Calculations on rock salt cadmium selenide with WC yield a DOS within ~0.2 eV of EF of 0.316 states/eV per atom and a Fermi velocity averaged over the Fermi surface of 4.233 10⁵ m/s.
With r2SCAN meta-GGA, we obtain for CrPTe3 (C2/m) a DOS within ~0.2 eV of EF of 0.342 states/eV per atom, a spin polarisation of the electronic states near the Fermi level of 14.72 % and a largest atomic spin magnetic moment of 3.180 μ_B.
With WC, we obtain for tetragonal Ir2SrSi2 (I4/mmm) (uniaxial strain ε = +3% along [100]) a DOS within ~0.2 eV of EF of 0.277 states/eV per atom, a strain energy per atom of 10.79 meV per atom and a σ_uniaxial (tensile > 0) of 6.642 GPa.
Calculations on cubic AlLiPdSc (F-43m) (using the ScNiLiAl cell parameters) with MS2 yield a DOS within ~0.2 eV of EF of 0.729 states/eV per atom and a Fermi velocity averaged over the Fermi surface of 3.284 10⁵ m/s.